DFT results

one oxygen atom introduced into the amorphous Ti$_{60}$Ni$_{40}$ structure, in one cell, at the highest saddle of the easiest endless path, with nearby atoms Ti 1.88, Ti 1.94, Ti 1.97, Ni 2.17 Å away; r²SCAN (remark: a learned potential made the glass); O imaginary frequency, lowest of 3 modes, frozen-host approximation 194 cm⁻¹; O vibrational frequency (host atoms fixed, middle of three modes) 480 cm⁻¹; oxygen vibrational wavenumber in the fixed host (highest of three modes) 542 cm⁻¹